DFT results

- GeAsP (P2₁), (001) slab, As termination above P: r²SCAN+rVV10 outward relaxation of surface As atoms relative to the slab center 0.03 Å
- monoclinic RuP₄, (111) slab, P termination above 2 P, P and 2 Ru: DFT (r2SCAN) outward relaxation of surface P atoms relative to the slab center 0.01 Å
- Rh₇Zr₃Si₄ (C2/m), (112) slab, RhSi₂ termination above Rh: DFT (r2SCAN) outward relaxation of surface Si atoms relative to the slab center -0.08 Å, outward relaxation of surface Rh atoms relative to the slab center -0.19 Å
- BaPd2P4 (I4/mmm), (211) surface, ending in PdP over P: DFT (r2SCAN) outward relaxation of surface Pd atoms relative to the slab center -0.33 Å, outward relaxation of surface P atoms relative to the slab center -0.21 Å
- MgHf2In3 (Cmmm), (001) surface, ending in half a plane of MgIn2 over Hf2In: DFT (r2SCAN) outward relaxation of surface Mg atoms relative to the slab center 0.14 Å, outward relaxation of surface In atoms relative to the slab center -0.12 Å
- Ag₂GeO₃ (Cmc2₁), (110) slab, Ag termination above O: DFT (r2SCAN) outward relaxation of surface Ag atoms relative to the slab center -0.53 Å
- Zn₂AgLa₃ (P4/mmm), (103) slab, Zn2AgLa3 termination above Zn2AgLa3: DFT (r2SCAN) outward relaxation of surface La atoms relative to the slab center -0.05 Å, outward relaxation of surface Zn atoms relative to the slab center -0.12 Å, outward relaxation of surface Ag atoms relative to the slab center -0.20 Å
- BiTaO4 (Pnna), (010) surface, ending in half a plane of Bi over O: DFT (r2SCAN) outward relaxation of surface Bi atoms relative to the slab center -0.68 Å